First-principles data

Formula, System, Method, Remark, Result
bare Co(0001), "reaction Hf(NMe2)4 → C8H23HfN4* + H* (by C-H scission; Hf(NMe2)4 = tetrakis(dimethylamido)hafnium) at a full inhibitor layer of (dimethylamino)trimethylsilane (bound by SiMe3(NMe2) → SiC5H14N* + ½ H2; 2.0 per nm²), 1.47 nm² cell", r²SCAN+rVV10, "not checked against measurements; an unconfirmed saddle; the inhibitors move aside, over an unknown barrier", transition-state energy (relative to the separated reactants) 0.13 eV; activation barrier (from the adsorbed state) 1.01 eV
clean Ru(0001), "reaction [C3H7O]* + Hf(NMe2)4 → NMe2* + [C3H7O]Hf(NMe2)3 (Hf(NMe2)4 = tetrakis(dimethylamido)hafnium) at a full inhibitor layer of isopropanol (bound by iPrOH → C3H7O* + ½ H2; 3.8 per nm²), slab cell with a surface area of 1.57 nm²", r²SCAN+rVV10, not checked against measurements; the top may be a constrained point on the way into the layer, transition-state energy (relative to the separated reactants) 0.91 eV